Calculated properties

Formula & Case & Functional & Remark & Result \\
\hline
(B, Lu)-codoped w-AlN with B on 8.33% and Lu on 8.33% of cation sites & stress-free, Al40B4Lu4N48 SQS supercell, one configuration, monodomain & PBEsol & the same calculation in r2SCAN+rVV10 missed its lab check & piezoelectric charge coefficient (d33) 7.7 pm/V; piezoelectric charge coefficient (d31) -3.2 pm/V; piezoelectric charge coefficient (d15) -3.3 pm/V; substrate-clamped piezoelectric response d33,f along c 5.28 pm/V \\
wz-GaN with a cation-site Nd concentration of 25% & stress-free, Ga36Nd12N48 SQS supercell, one configuration, monodomain & LDA & the same calculation in r2SCAN+rVV10 missed its lab check & piezoelectric charge coefficient (d33) 9.4 pm/V; piezoelectric charge coefficient (d31) -4.9 pm/V; piezoelectric charge coefficient (d15) -7.6 pm/V; substrate-clamped piezoelectric response d33,f along c 5.06 pm/V \\
(Sr, Ti)-codoped w-AlN with Sr on 4.17% and Ti on 4.17% of cation sites & stress-free, Al44Sr2Ti2N48 SQS supercell, one configuration, monodomain & LDA & the same calculation in r2SCAN+rVV10 missed its lab check & piezoelectric charge coefficient (d33) 7.8 pm/V; piezoelectric charge coefficient (d31) -3.0 pm/V; piezoelectric charge coefficient (d15) -3.7 pm/V; substrate-clamped piezoelectric response d33,f along c 5.54 pm/V \\
polar orthorhombic Hf0.5Zr0.5O2 (space group 29) with cation-site Zn at 6.25% and compensating O vacancies on 3.12% of the O sublattice & at zero stress, single quasirandom Hf15Zr15Zn2O62 supercell without domain walls, tensor axes: 1 long axis, 3 along P (P = 0 in fluorite) & r2SCAN & not checked against measurements & piezoelectric charge coefficient (d33) -0.7 pm/V; piezoelectric charge coefficient (d31) -2.6 pm/V; piezoelectric charge coefficient (d32) -2.3 pm/V; piezoelectric charge coefficient (d15) -0.9 pm/V; piezoelectric charge coefficient (d24) 9.5 pm/V; substrate-clamped piezoelectric response d33,f along c -2.15 pm/V \\
(Mg, Ti)-codoped w-GaN with Mg on 12.5% and Ti on 12.5% of cation sites & stress-free, Ga36Mg6Ti6N48 SQS supercell, one configuration, monodomain & r2SCAN+rVV10 & this method missed its lab check & piezoelectric charge coefficient (d33) 5.1 pm/V; piezoelectric charge coefficient (d31) -2.2 pm/V; piezoelectric charge coefficient (d15) -2.9 pm/V; substrate-clamped piezoelectric response d33,f along c 3.58 pm/V \\
(Zn, V)-codoped w-AlN with Zn on 4.17% and V on 2.08% of cation sites & stress-free, Al45Zn2VN48 SQS supercell, one configuration, monodomain & LDA & the same calculation in r2SCAN+rVV10 missed its lab check & piezoelectric charge coefficient (d33) 6.3 pm/V; piezoelectric charge coefficient (d31) -2.6 pm/V; piezoelectric charge coefficient (d15) -3.1 pm/V; substrate-clamped piezoelectric response d33,f along c 4.65 pm/V \\
(Mg, W)-codoped w-AlN with Mg on 6.25% and W on 2.08% of cation sites & stress-free, Al44Mg3WN48 SQS supercell, one configuration, monodomain & PBEsol & the same calculation in r2SCAN+rVV10 missed its lab check & piezoelectric charge coefficient (d33) 7.8 pm/V; piezoelectric charge coefficient (d31) -3.0 pm/V; piezoelectric charge coefficient (d15) -3.1 pm/V; substrate-clamped piezoelectric response d33,f along c 5.70 pm/V \\
polar orthorhombic (Pca21) Hf0.5Zr0.5O2 with Al on 6.25% of the cation sites, compensating vacancies on 1.56% of the O sites and uncompensated vacancies on 1.56% of the O sites & stress-free, one quasi-random Hf15Zr15Al2O62 cell, single domain, axis 1 the long one and 3 along the polarization as counted from fluorite & r2SCAN+rVV10 & not checked against measurements & piezoelectric charge coefficient (d33) -3.1 pm/V; piezoelectric charge coefficient (d31) -5.5 pm/V; piezoelectric charge coefficient (d32) -1.1 pm/V; piezoelectric charge coefficient (d15) -9.0 pm/V; piezoelectric charge coefficient (d24) 12.1 pm/V; substrate-clamped piezoelectric response d33,f along c -4.68 pm/V \\
(Mg, Ta)-codoped w-GaN with Mg on 33.3% and Ta on 16.7% of cation sites & stress-free, Ga24Mg16Ta8N48 SQS supercell, one configuration, monodomain & PBEsol & the same calculation in r2SCAN+rVV10 missed its lab check & piezoelectric charge coefficient (d33) 14.8 pm/V; piezoelectric charge coefficient (d31) -5.2 pm/V; piezoelectric charge coefficient (d15) -3.1 pm/V; substrate-clamped piezoelectric response d33,f along c 9.50 pm/V \\
(B, Y)-codoped w-AlN with B on 4.17% and Y on 4.17% of cation sites & stress-free, Al44B2Y2N48 SQS supercell, one configuration, monodomain & LDA & the same calculation in r2SCAN+rVV10 missed its lab check & piezoelectric charge coefficient (d33) 6.7 pm/V; piezoelectric charge coefficient (d31) -2.8 pm/V; piezoelectric charge coefficient (d15) -3.6 pm/V; substrate-clamped piezoelectric response d33,f along c 4.77 pm/V \\
ZrO2:C (Pca2₁, C on 6.25% of cation sites) & at zero stress, single quasirandom Zr30C2O64 supercell without domain walls, tensor axes: 1 long axis, 3 along P (P = 0 in fluorite) & r2SCAN+rVV10 & not checked against measurements & piezoelectric charge coefficient (d33) -0.8 pm/V; piezoelectric charge coefficient (d31) -2.5 pm/V; piezoelectric charge coefficient (d32) -2.6 pm/V; piezoelectric charge coefficient (d15) -2.5 pm/V; piezoelectric charge coefficient (d24) 7.7 pm/V; substrate-clamped piezoelectric response d33,f along c -2.38 pm/V \\
(Zn, Hf)-codoped w-AlN with Zn on 4.17% and Hf on 4.17% of cation sites & stress-free, Al44Zn2Hf2N48 SQS supercell, one configuration, monodomain & HSE06 & the same calculation in r2SCAN+rVV10 missed its lab check & piezoelectric charge coefficient (d33) 6.5 pm/V; piezoelectric charge coefficient (d31) -2.6 pm/V; piezoelectric charge coefficient (d15) -2.8 pm/V; substrate-clamped piezoelectric response d33,f along c 4.78 pm/V \\